DFT results

formula  space group  case  functional  result
MgInAlO4  Imma  neutral Al-on-In antisite defect (Al_In), 28-atom supercell, referenced to the pure elements  DFT (PBEsol)  formation enthalpy -3.96 eV
Ti2TaNbAl12  Pmmm  neutral Al-site vacancy (V_Al) (site 1 of 6), 32-atom supercell, referenced to the pure elements  DFT (PBEsol)  formation enthalpy 2.49 eV
rhombohedral bismuth triselenide  -  sheet, 1-layer slab  PBE+D3(BJ)  E_f -0.32 eV/atom
InAl2P3(100) surface  Imm2  t_film = 5.9 Å  r2SCAN meta-GGA  mean nearest-neighbour (NN) spacing 2.365 Å; z_max − z_min of the slab's atomic positions 4.480 Å; shortest nearest-neighbor distance 2.308 Å